Simulation summary

rhombohedral TiAl3 intermetallic (R-3m) was studied in PBEsol, where its density of states within about 0.4 eV of the Fermi energy equals 0.561 states/eV per atom.

A barium dopant on a lanthanum site (BaLa) in rhombohedral La3Pd4 intermetallic (R-3) (1 in every 12 substituted) was studied in r2SCAN, where its density of states within about 0.4 eV of the Fermi energy equals 0.543 states/eV per atom.

A neutral vacant oxygen site (VO) (site 4 of 6) in orthorhombic tungsten titanium oxide (WTi3O8) (Pmm2) (24-atom host supercell) was studied in HSE06 (remark: doubtful: the average over energy may be far from the value at the Fermi level itself, and can even change the other way), where its density of states within about 0.4 eV of the Fermi energy equals 0.161 states/eV per atom.

A boron dopant on a carbon site (BC) (site 1 of 4) in triclinic ordered Si3.5Ge1.5C2 (P1) (1 in every 8 substituted) was studied in LDA, where its density of states within about 0.4 eV of the Fermi energy equals 0.123 states/eV per atom.